| formula | space group | case | functional | remark | result |
|---|---|---|---|---|---|
| Pd2PtSeS5 | - | sheet | HSE06 | doubtful | ionisation energy 6.86 eV |
| C$_{2}$N$_{2}$Nb$_{3}$Zr | P3m1, no. 156 | (11$\bar{2}$0) surface plane, 4.6 Å film | r2SCAN | - | vacuum work function 3.73 eV |
| Al3GaO6 | R3 | Hg substituting for Ga, 1 in 4 | revPBE | - | M$_{tot}$ per cell 1 μ_B; maximum local spin moment 0.149 μ_B |
| pyrargyrite Ag$_{3}$S$_{3}$Sb | R3c, no. 161 | Bi dopant on a Sb site, 1 in 4 | PBEsol | - | substitution energy E$_{sub}$ -0.07 eV |
| HfSiSe | Pmmn | neutral Se interstitial, under -1% of biaxial strain in the (100) plane, 24-atom cell, from the pure elements | PBEsol | doubtful | energy of formation 5.50 eV |
| Li$_{2}$NbO$_{6}$Ta | R3, no. 146 | neutral Nb on the Ta site, 40-atom cell, from the pure elements | PBEsol | - | energy of formation 0.62 eV |
| BeF$_{6}$Pd | R$\bar{3}$, no. 148 | Cu dopant on a Pd site, 1 in 4 | PBEsol+U | doubtful: the moment doesn't fit the electron count, so bands are partly filled on this k-mesh | M$_{tot}$ per cell 2.87 μ_B; maximum local spin moment 1.096 μ_B |
| AlB$_{5}$N$_{6}$ | Cm, no. 8 | freestanding sheet, 2 layers | LDA | doubtful | electron affinity (EA) 3.33 eV |
| Ge$_{2}$Ta | P3$_{2}$12, no. 153 | neutral interstitial H atom, 27-atom cell, Ta-rich | PET-MAD-S 1.6 (machine-learned potential) | - | energy of formation 0.95 eV |
| orthorhombic BaCl2 | Pnma | (001) surface, 4.7 Å film | PBEsol | - | ionisation energy 7.75 eV |
| D019 WCo3 | P63/mmc | (0001) surface, 4.1 Å film | PBE | - | vacuum work function 4.99 eV |
| In4PAs2Sb | R3m | neutral P vacancy, 32-atom cell, from the pure elements | SevenNet-0 (machine-learned potential) | - | energy of formation 1.20 eV |